Computed values

According to r2SCAN+rVV10, a surface Co atom (bonded to H and 9 Co, and to C of the adsorbate; level with the adsorbate-free surface's top heavy atom; one of 2 alike) beside intact adsorbed MgCp2 on pristine Co(0001) (adsorbed at a surface density of 1.19 × 10¹⁴ per cm²) (remark: partly dissociated, with a bond stretched by over 18%; at best metastable, as a reacted form is lower) has a bond length Co-H of 1.85 Å, a shortest bond length Co-Co of 2.37 Å, a longest bond length Co-Co of 2.55 Å and a bond length Co-C (to the adsorbate) of 2.37 Å.